Simulation summary

[PET-MAD-S 1.6 (machine-learned potential)] ordered In0.25Ga0.75As0.5Sb0.5 in Amm2: lowest zone-center optical phonon frequency (negative if imaginary) = 47.75 cm^-1, isotropic average of the lattice thermal conductivity tensor at room temperature = 14.62 W m-1 K-1, directionally averaged lattice thermal conductivity at room temperature without isotope scattering = 14.78 W m-1 K-1
[r2SCAN meta-GGA] Nb5Zn in Cmmm: lowest zone-center optical phonon frequency (negative if imaginary) = 101.9 cm^-1
[HSE06 hybrid DFT] IrAlLi2O4 in P2/m: lowest zone-center optical phonon frequency (negative if imaginary) = 122.6 cm^-1
[GGA-PBEsol] zabuyelite (lithium carbonate) in C2/c: lowest zone-center optical phonon frequency (negative if imaginary) = 92.44 cm^-1